We ran r²SCAN, without spin-orbit coupling, over all directions on Ca$_2$ZnO$_3$ (No. 36) and found that its electron effective mass is 0.43 electron masses.

We ran r²SCAN+rVV10 on VTe4 (P4/mcc) and found that its electron effective mass is 0.48 electron masses.

We ran HSE06 with spin-orbit coupling where it matters, over all directions on Ga$_2$Al$_5$IrO$_{12}$ (No. 146) and found that its electron effective mass is 0.40 electron masses.

We ran r²SCAN+U+rVV10, without spin-orbit coupling, over all directions on MgNi4O8 (R-3m) and found that its electron effective mass is 1.38 electron masses.

We ran r²SCAN+rVV10 on La$_3$PaO$_7$ (No. 63) and found that its electron effective mass is 14.75 electron masses.

When ordered Mg$_{0.8}$Cd$_{0.2}$O (No. 87) is calculated with HSE06 with spin-orbit coupling where it matters, over all directions, the electron effective mass is 0.33 electron masses.

When ZnBeS$_2$ (No. 29) is calculated with r²SCAN, without spin-orbit coupling, over all directions, the electron effective mass is 0.48 electron masses.

We ran r²SCAN, without spin-orbit coupling, over all directions on BeGeO$_3$ (No. 185) and found that its electron effective mass is 0.41 electron masses.

We ran HSE06 with spin-orbit coupling where it matters, over all directions on smithsonite (ZnCO$_3$) and found that its electron effective mass is 0.69 electron masses.

We ran HSE06 with spin-orbit coupling where it matters, over all directions on CaScAl$_3$O$_7$ (No. 4) and found that its electron effective mass is 0.51 electron masses.

When ZnBe2N2 (P-3m1) is calculated with HSE06 with spin-orbit coupling where it matters, over all directions, the electron effective mass is 0.68 electron masses.

When BaMg$_3$Ga$_2$Ge$_2$O$_{10}$Cl$_2$ (No. 2) is calculated with HSE06 with spin-orbit coupling where it matters, over all directions, the electron effective mass is 0.45 electron masses.

We ran r2SCAN meta-GGA on Y$_2$(CN$_2$)$_3$ (No. 167) and found that its electron effective mass is 1.67 electron masses.

We ran r2SCAN meta-GGA on Ba$_2$HfSnO$_6$ (No. 225) and found that its electron effective mass is 0.39 electron masses.

When Ge5O(AsO4)6 (P-31c) is calculated with r²SCAN+rVV10, the electron effective mass is 0.45 electron masses.

When TeSe$_3$O (No. 1) is calculated with HSE06 with spin-orbit coupling where it matters, over all directions, the electron effective mass is 1.61 electron masses.

We ran r²SCAN, without spin-orbit coupling, over all directions on LiCuAl2S4 (P21) and found that its electron effective mass is 0.34 electron masses.

We ran r²SCAN+rVV10 on Cs$_2$AgAlF$_6$ (No. 225) and found that its electron effective mass is 0.60 electron masses.

We ran HSE06 with spin-orbit coupling where it matters, over all directions on CdZnBe$_2$O$_4$ (No. 7) (carriers: electrons) and found that its electron effective mass is 0.38 electron masses.

When LiGaAl$_2$O$_2$N$_2$ (No. 115) is calculated with r2SCAN meta-GGA, the electron effective mass is 0.36 electron masses.

We ran r²SCAN+rVV10, without spin-orbit coupling, over all directions on BN (Fmm2) and found that its electron effective mass is 0.47 electron masses.

We ran r²SCAN+rVV10 on Cs$_3$HI$_2$ (No. 38) and found that its electron effective mass is 0.66 electron masses.

We ran r²SCAN, over all directions on NaLi$_5$MgTe$_4$ (No. 160) and found that its electron effective mass is 0.43 electron masses.

When CdZnSeS (No. 16) is calculated with r²SCAN, without spin-orbit coupling, over all directions, the electron effective mass is 0.15 electron masses.